- Sr3SeTe2 [Immm]: mBEEF (remark: doubtful) electron effective mass 0.40 m₀
- ordered In0.5Ga0.375Al0.125Sb [Cm, monoclinic], neutral indium-on-gallium antisite (In_Ga) (site 3 of 3), 32-atom cell, from the pure elements: LDA (remark: doubtful: it includes the strain energy of another functional's geometry) defect formation energy -0.11 eV